[PBEsol on HSE06 geometries] bixbyite indium oxide, Sn–Mg complex (Sn(In)–Mg(In)), S = 1/2 center of charge +1 and roughly C1 symmetry, on one In site coordinated by 6 O at 2.18 Å on average and another by 6 O at 2.19 Å on average: integrated spin density summed over all In sites = -0.01 electrons, integrated spin density summed over all Mg sites = -0.01 electrons, integrated spin density summed over all O sites = 1.02 electrons, integrated spin density summed over all Sn sites = 0.00 electrons